Calculated properties

Formula  Symmetry  Method  Surface energy [J m-2]
(2 0 -1)-oriented intermetallic Ba2Pd2In surface  C2/c  r2SCAN meta-GGA  0.59